Simulation summary

crystal, space group, case, functional, remark, result, experiment
magnesium orthogermanate (Mg2GeO4), P-3m1, -, SevenNet-0+D3(BJ) (machine-learned potential), -, GH 61.56 GPa; Young's modulus (Voigt–Reuss–Hill average) 156.7 GPa; second-order elastic constant C11 168.2 GPa; second-order elastic constant C12 69.73 GPa; second-order elastic constant C13 68.27 GPa; second-order elastic constant C33 326.2 GPa, "Mg2GeO4 (spinel, Fd-3m): shear modulus 110 GPa (single crystal, 298 K)"
Sr-Mg-Hf-Pt compound SrMgHfPt2, I-4m2, "(100)-oriented surface, 4.3 Å film", HISS+SOC, doubtful: it includes the strain energy of another functional's geometry, surface energy σ 1.2 J/m², -